First-principles data

When Pt3PdS8 (#12) is calculated with PET-OMat-S (machine-learned potential) (remark: doubtful: the cell and its end members may not have kept one structure), the energy of mixing from PtS2 and PdS2 in the Pnnm structure is 37.93 meV/atom.